Calculated properties

Compound; Symmetry; Case; Method; Remark; Result
zinc-blende CdTe; F-43m; vacancy of Te, net spin 1 μB at charge +1 and 0 μB at charge 0; DD-r2SCAN; "one charge is never the lowest (negative U); one vibration describes it poorly; from an extrapolated curve; such barriers missed their lab check, and real ones can be far lower"; classical h⁺ capture barrier (CCD curve crossing, q_initial = 0) 0.01 eV
solid Ni(tmeda)(acac)2; -; molecular crystal, space group Pc, 2 formula units per primitive cell; rev-vdW-DF2; "this method missed its lab check on differences between like compounds; melting and decomposition are ignored; this method overstates metal-organics' vapor pressures, on average over tenfold; this functional's sublimation energies depend on the pseudopotentials"; "vapour pressure at 25 °C expressed as log₁₀(p/Pa) -1.9; vapour pressure at 50 °C expressed as log₁₀(p/Pa) -0.3; vapour pressure at 100 °C expressed as log₁₀(p/Pa) 2.2; vapour pressure at 150 °C expressed as log₁₀(p/Pa) 4.1; equilibrium sublimation temperature at p = 1 Torr 372 K"
crystalline SnO2; P42/mnm; etch reaction SnO2(s) + 4 Htfac(g) → Sn(tfac)4(g) + 2 H2O(g) (tfac = trifluoroacetylacetonate); r2SCAN+rVV10; -; ΔE_overall per atom removed 0.74 eV
one Pd adatom at the A step of Ru(0001), the step with a square microfacet; -; -; transition-state theory on PBEsol; the same calculation in r2SCAN+rVV10 missed its lab check on barriers; "per-path rate constant for adatom hopping on the terrace at 25 °C 1e+09 s⁻¹; per-path rate constant for adatom hopping on the terrace at 100 °C 4.8e+09 s⁻¹; per-path rate constant for adatom hopping on the terrace at 250 °C 2.7e+10 s⁻¹; per-path rate constant for adatom hopping on the terrace at 400 °C 7.1e+10 s⁻¹"
amorphous In-Zn oxide (In:Zn = 5:1); -; "In atom (with a share of the trapped electrons; neighbours O at 2.06, 2.22, 2.23 and 2.37 Å; nearest metal In at 2.93 Å; 1.95 Å from the defect) at an O vacancy holding one H (charge -1; as H on metal; the missing O was bonded to 3 In; nearest metals In at 1.7 Å, In at 1.9 Å, In at 2.3 Å, Zn at 3.0 Å and In at 3.8 Å)"; HSE06 on r2SCAN geometries; "such values missed their lab check, which had only other elements; a learned potential made the glass; it may ionize in a larger cell; metals trap two of the electrons, and in HSE06 such forms are almost never as stable as charge +1"; "¹¹⁵In quadrupole coupling C_Q (eQV_zz/h) -199 MHz; asymmetry parameter η of the electric field gradient tensor 0.87"
gas-phase reaction Ir(Me-amd)(CO)2 + CH3 → Ir(CH3NC(CH2)NCH3)(CO)2 + CH4; -; Me-amd: N,N'-dimethylacetamidinate; transition-state theory with Eckart tunneling on ωB97M-V//ωB97X-D3(BJ); not checked against measurements; "log10 of the fraction of collisions leading to reaction at 100 °C (high-pressure limit) -9.3; log10 of the fraction of collisions leading to reaction at 200 °C (high-pressure limit) -8.4; log10 of the fraction of collisions leading to reaction at 300 °C (high-pressure limit) -7.8; log10 of the fraction of collisions leading to reaction at 400 °C (high-pressure limit) -7.2"
surface reaction CH3C(CH)O_ads → CH3C(C)O_ads + H_ads on single-crystal Pt(111); -; -; harmonic transition-state theory on rev-vdW-DF2; this method missed its lab check on barriers; "log10(kf/s⁻¹) at 200 °C 7.3; log10(kf/s⁻¹) at 300 °C 8.5; log10(kf/s⁻¹) at 400 °C 9.3; base-10 logarithm of the per-site reverse rate constant in s⁻¹ at 300 °C and unit coverages 4.9"
SiH3CH3 on nickel-terminated δ-Ni2Si(100) (axes b < a < c) with a pre-existing CH3 coverage of 7.6 per nm²; -; simulation cell of 1.05 nm² in the surface plane; RPBE//rev-vdW-DF2; the same calculation in rev-vdW-DF2 missed its lab check on clean surfaces; adsorption energy ΔE_ads (exothermic negative) 0.12 eV
SiBrI2* → SiI2* + Br* step on ZrSi2(021) with Si termination and axes c < a < b; -; -; optB88-vdW//rev-vdW-DF2; not checked against measurements; ΔE_rxn (species adsorbed separately) -0.77 eV
m-ZrO2 (space group P21/c) with substitutional Sc at 6.25% of cation sites and Cl at 3.12% of anion sites; -; cell and ions relaxed to zero stress, single Zr30Sc2O62Cl2 SQS cell; LDA; -; "tr(ε^S)/3 (static, relative) 19.9; smallest principal component of the clamped static dielectric tensor 16.6; median principal value of the static relative permittivity tensor, constant strain 20.8; highest principal static relative permittivity at constant strain 22.4"
α-cristobalite SiO2(101) with a single-silanol density of 4.9 nm⁻²; -; "reaction O-SiCl3* + OH → O-SiCl2(OH)* + Cl (ligand's substitution by a radical; following O-H* + SiCl4 → O-SiCl3* + HCl; the grafted Si is bonded to one O of the surface), periodic cell with a 1.63 nm² cross section"; r2SCAN+rVV10; -; "vacuum-referenced highest occupied level of the reacted slab once any volatile product has desorbed -8.18 eV; lowest unoccupied eigenvalue of the final-state slab (E_vac = 0, any gas-phase product removed) -1.62 eV; shift in the cell's dipole toward the vacuum after the step and purge of any gaseous product, referenced to the pre-step surface 0.01 e Å"
gaseous BrF; -; name: bromine monofluoride; binary-encounter-Bethe (BEB) theory on G0W0 levels//ωB97X-D3(BJ); this method missed its lab check; σ_max (total electron-impact ionization) 4.94 Å²
amorphous In-Ga oxide (In:Ga = 1:2); -; "O atom (bonded to 2 In and 1 Ga; 2.34 Å from the defect) at an O vacancy (charge +2; the missing O was bonded to 2 In and 1 Ga; nearest metals In at 2.1 Å, Ga at 2.2 Å, In at 2.5 Å, In at 2.9 Å and In at 3.1 Å)"; HSE06 on r2SCAN geometries; "such values missed their lab check; a learned potential made the glass; includes a lasting rearrangement of the glass"; ¹⁷O quadrupole coupling constant (C_Q) 5.92 MHz
yttrium-doped tetragonal Hf0.25Zr0.75O2 (space group P42/nmc) with Y on 6.25% of its cation sites and compensating vacancies on 1.56% of its O sites; -; cell and ions relaxed to zero stress, single Zr23Hf7Y2O63 SQS cell; HSE; not checked against measurements; theoretical electronic band gap (counting any defect levels) 5.75 eV
monoclinic P21/c Hf0.5Zr0.5O2 with uncompensated V_O on 3.12% of the O sites; -; -2% biaxial strain relative to the polar phase's (001) plane, lowest-energy orientation for this phase, one Hf16Zr16O62 SQS cell; GGA-PBEsol; not checked against measurements; theoretical electronic band gap (counting any defect levels) 0.85 eV
TiRu; Pm-3m, #221; Zr diffusing by the vacancy mechanism, Ti sublattice, paired with V_Ti, rich limits at the elemental references or the onset of spontaneous vacancy formation, other compounds not considered; optB86b-vdW on r2SCAN geometries; "the same calculation in r2SCAN missed its lab check; an upper bound; diffusion in real samples may be far faster"; "activation energy of diffusion with equilibrium vacancies, Ru-rich 4.33 eV; activation energy of diffusion with equilibrium vacancies, Ti-rich 5.86 eV"
bare Al(100); -; one impact of a neutral 25 eV Ar atom, incident along the normal, on a line that passes 1.06 Å from Al at the top and 1.96 Å from Al at the top, slab at 0 K, at the moment of the greatest force on the projectile; RPBE on r2SCAN geometries; "not checked against measurements; one trajectory, not a mean"; PE vs. resting slab + distant projectile 9.46 eV
Ga-Zn-O in the amorphous phase (Ga:Zn at. ratio 1:1); -; Ga atom (bonded to 4 O at 1.84 to 1.94 Å), undefected host, quenched structure no. 7; r2SCAN with semicore states; "such values missed their lab check; a learned potential made the glass"; gallium-71 quadrupolar coupling C_Q 27.1 MHz
unsupported (101) nanosheet comprising 6 cationic layers of t-ZrO2 (P42/nmc); -; indexed on a 3.6 × 3.6 × 5.2 Å cell, bare, doped with 1 N for O and 1 F for O per 45 Å² cell, dopants in the middle layers; r2SCAN+rVV10; "not checked against measurements; the k-mesh can miss a band edge"; "surface ionization potential on the side where the vacuum level lies higher 7.15 eV; IP (surface with the lower vacuum level) 6.96 eV; EA (higher-vacuum-level surface) 3.01 eV; electron affinity (E_vac − EC), lower-E_vac surface 2.81 eV; theoretical electronic band gap (counting any surface states) 4.14 eV"
Si(100)-(2×1), with one H on each dimer atom; -; "band of the bend of CH bonded to two C (mixed with the skeletal bend at C bonded to two C and Si; the 8th highest in wavenumber of 9 such; one mode per cell) at the reacting site after the step Si-H* + SiPh(OMe)3 → Si-SiPh(OMe)2* + MeOH, 1.2 nm² cell"; GGA-PBEsol; "not checked against measurements; the product may have lower forms"; integrated IR absorption intensity per cell, polarised along the surface normal 1.4 km/mol
β-Si3N4(0001) with 6.0 OH and 6.0 NH per nm²; -; "N atom (in C8H25N4Zr; bonded to H, 2 C and Zr) of reacted Zr(NMe2)4 (turned into C8H25N4Zr (with H from the slab, on O)), coverage 0.67 per nm²"; PBEsol ΔSCF on r2SCAN+rVV10 geometries; "its lab check passed, but had no case like this; the surface is metastable, as it has a lower form; other products may be lower"; "EB(N 1s) (adsorbate-free surface E_vac = 0, calibrated to one experimental line) 405.87 eV; binding energy offset of the nitrogen 1s photoemission peak from the substrate's own peak 2.96 eV"
AlN(0001), with NH2 on three in four of the top Al atoms and NH3 on the rest, after adsorbing 1.0 HCl per nm²; -; reaction HCl(g) → HCl(surface, split or whole), 1.00 nm² cell; rev-vdW-DF2//r2SCAN+rVV10; "not checked against measurements; a rebuilt layer, which a real surface needn't reach; the polar slab has an unscreened field"; mean differential reaction energy over the range from zero to this coverage -1.36 eV
aqueous-phase ligand exchange between [WO(C6H4O2)(C6H5O2)(OH)] and C6H6O2 yielding [WO(C6H4O2)(C6H5O2)2] + H2O; -; ligand, in any protonation state: catecholate; r2SCAN-D4/SMD//B3LYP-D4 with no outer waters; not checked against measurements, and ωB97M-V/SMD's mean absolute error on binding constants is 9.3 log units; logarithm of the equilibrium constant (log_10 K) at 25 °C -1.3
HfSi2; Cmcm; free-standing 3.89 nm thick (010) film, 26 atomic layers, both faces Si-terminated and cut 2.10 Å above the next Hf layer, 300 K, current along [001]; PBEsol + non-self-consistent spin-orbit coupling on rescaled r2SCAN geometries; not checked against measurements; "ballistic conductance per unit width for a Fermi level shift of -0.2 eV 19.2 G₀/nm; ballistic conductance per unit width for a Fermi level shift of -0.1 eV 18.7 G₀/nm; ballistic conductance per unit width for a Fermi level shift of +0.1 eV 19.6 G₀/nm; ballistic conductance per unit width for a Fermi level shift of +0.2 eV 21.1 G₀/nm"